DFT results

La2Y5Hf6N15(010) surface (Cm)
functional: DFT-r2SCAN
γ_surf: 2.27 J/m^2

Zr2ON2 (P-3m1)
functional: DFT-r2SCAN
r2SCAN electronic dielectric constant: 7.45

Fe2AlB2 (Pbam)
functional: DFT-r2SCAN
ρ: 5.98 g/cm3
energy relative to competing phases: -58 meV per atom
cohesive energy: 5.38 eV atom⁻¹
density of states at the Fermi energy: 0.11 per eV per atom

Hf3ZrC4 (Pm-3m)
functional: DFT-PBEsol
ρ: 11.34 g/cm3
energy relative to competing phases: 3 meV per atom
density of states at the Fermi energy: 0.14 per eV per atom

Cu6IrO8 (P2/m)
functional: DFT-r2SCAN
modulus of rigidity (G): 25 GPa
elastic modulus (E): 65 GPa

BiSb3Te3 (R-3m)
functional: r2SCAN+rVV10
ρ: 6.90 g/cm3
energy relative to competing phases: 6 meV per atom
cohesive energy: 2.77 eV atom⁻¹
density of states at the Fermi energy: 0.03 per eV per atom

RuIr2Zn9(118) surface (I4/mmm)
functional: DFT-r2SCAN
γ_surf: 1.39 J/m^2

Zn4Be12PoSe15 (R3m)
functional: r2SCANh
formation energy from the elements: -0.87 eV atom⁻¹

AcCuAs2 (Imm2)
functional: r2SCAN+rVV10
K0: 81 GPa

Ga7Te8Cl5 (P1)
functional: r2SCAN+rVV10
volume per atom: 33.6 Å³ per atom

La21As16Te8 (P-3m1)
functional: r2SCAN+rVV10
remark: with most of the surface rearranged
average surface energy of the equilibrium crystal shape: 0.57 J/m^2
area fraction of the dominant facet family in the Wulff shape: 74 %
equilibrium morphology flatness: 1.56
degree of elongation of the equilibrium particle shape: 1
degree of sphericity of the equilibrium crystal habit: 0.82
formation energy of a 5 nm nanoparticle: -1.595 eV atom⁻¹

NaSnP (P63mc), scheme: MBD-FI, parts: layers
functional: HSE06 without dispersion (on r2SCAN+rVV10's structures)
E_exf (HSE06, no dispersion): 51.0 meV/Å^2

Li3Bi3Te2O12 (Ia-3d)
functional: DFT-PBEsol
formation energy from the elements: -1.48 eV atom⁻¹

HfPtSn (F-43m)
functional: r2SCAN+rVV10
formation energy from the elements: -1.09 eV atom⁻¹

PtTe8(0001) surface (R-3)
functional: r2SCAN+rVV10
γ_surf: 0.35 J/m^2

LiMg3InO5 (Cm), point defect H_i
functional: the study of a defect in DD-RSH-CAM (with r2SCAN+rVV10's lattice and size correction)
DD-RSH-CAM donor ionization energy of interstitial hydrogen (level below EC): 0.73 eV
defect acceptor level above the VBM (DD-RSH-CAM): 5.99 eV
distance of the deepest charge transition level from the closer band edge, calculated with DD-RSH-CAM: 0.73 eV
E_f(H_i⁺) at the VBM (DD-RSH-CAM, relative to H2 gas): -2.98 eV

GaTi2Sn8TaO16 (C222)
functional: r2SCAN+U
volume per atom: 15.6 Å³ per atom

CoRuP2(120) surface (Pmn2_1), spin polarization neglected
functional: DFT-r2SCAN
γ_surf: 1.48 J/m^2

LiVO2(OH)2 (P21)
functional: r2SCAN+rVV10
K0: 35 GPa

Li2MgZr2N4(0001) surface (R-3m)
functional: DFT-r2SCAN
γ_surf: 0.52 J/m^2

Cu2SiSe2S (Cc)
functional: DFT-HSE06
magnetic moment: 0.00 μ_B/atom

Mo3Pd25In4 (Pm-3m)
functional: DFT-r2SCAN
magnetic moment: 0.00 μ_B/atom

Hf8C5(01-12) surface (R-3m)
functional: DFT-r2SCAN
γ_surf: 2.03 J/m^2

Ba2Ni2SnP (Cmc2_1)
functional: DFT-r2SCAN
magnetic moment: 0.00 μ_B/atom

ScHf2GeSi2 (Cmcm)
functional: DFT-r2SCAN
K0: 136 GPa

La2GaAlN4 (Pbca)
functional: DFT-r2SCAN
ρ: 6.17 g/cm3
cohesive energy: 5.37 eV atom⁻¹

Al2Mo3N6 (P6_322)
functional: DFT-HSE06
theoretical min. direct gap: 1.54 eV
theoretical energy gap including spin-orbit interaction: 1.06 eV

Y2MgBe2Si2O10 (P21/c)
functional: DFT-r2SCAN
K0: 126 GPa

Y2AgSiAs (R3m)
functional: DFT-r2SCAN
formation energy from the elements: -1.03 eV atom⁻¹

Li7ZnP (P3m1), (10-10) surface
functional: DFT-r2SCAN
γ_surf: 0.57 J/m^2

HgSO4 (Pmn21)
functional: r2SCAN+rVV10
hydrogenic donor ionization energy ED: 60.23 meV
hydrogenic donor radius: 11.0 angstrom
static dielectric constant for point-charge screening: 11.4

AcTaO4 (I41/a)
functional: DFT-r2SCAN
volume per atom: 15.3 Å³ per atom